According to transition-state theory on RPBE with PBEsol's prefactor, one adsorbed Ir atom at an A-type step (square microfacet) of Ir(111) with an alternating Ir–Ru step edge (remark: the same calculation in r2SCAN+rVV10 missed its lab check on barriers; the added element's arrangement is assumed; the prefactor is assumed, and may be tenfold off) has a rate constant k(25 °C) per path for descent of the step by the exchange mechanism of 5.8e+06 s⁻¹ and a rate constant k(250 °C) per path for descent of the step by the exchange mechanism of 1.6e+09 s⁻¹. At the transition-state theory on RPBE with PBEsol's prefactor level, an adsorbed In monomer at a type-B step (triangular microfacet) on Rh(111) (remark: the same calculation in r2SCAN+rVV10 missed its lab check on barriers; the prefactor is assumed, and may be tenfold off) shows a rate constant k(25 °C) per path for descent of the step by the exchange mechanism of 2.9 s⁻¹, a rate constant k(100 °C) per path for descent of the step by the exchange mechanism of 630 s⁻¹, a rate constant k(250 °C) per path for descent of the step by the exchange mechanism of 290000 s⁻¹ and a rate constant k(400 °C) per path for descent of the step by the exchange mechanism of 8.7e+06 s⁻¹. According to transition-state theory on PBEsol, an adsorbed Au monomer at a type-B step (triangular microfacet) on Hf(0001) (remark: the same calculation in r2SCAN+rVV10 missed its lab check on barriers; the prefactor is assumed, and may be tenfold off) has a rate constant k(25 °C) per path for descent of the step by the exchange mechanism of 140 s⁻¹, a rate constant k(100 °C) per path for descent of the step by the exchange mechanism of 14000 s⁻¹, a rate constant k(250 °C) per path for descent of the step by the exchange mechanism of 2.7e+06 s⁻¹ and a rate constant k(400 °C) per path for descent of the step by the exchange mechanism of 5.1e+07 s⁻¹. At the transition-state theory on r2SCAN+rVV10 level, a single In adatom at a square-microfacet (A-type) step on the Al(111) surface (remark: this method missed its lab check on barriers; the prefactor is assumed, and may be tenfold off) shows a rate constant k(25 °C) per path for descent of the step by the exchange mechanism of 4.4e+08 s⁻¹, a rate constant k(100 °C) per path for descent of the step by the exchange mechanism of 2.1e+09 s⁻¹, a rate constant k(250 °C) per path for descent of the step by the exchange mechanism of 1.2e+10 s⁻¹ and a rate constant k(400 °C) per path for descent of the step by the exchange mechanism of 3.2e+10 s⁻¹.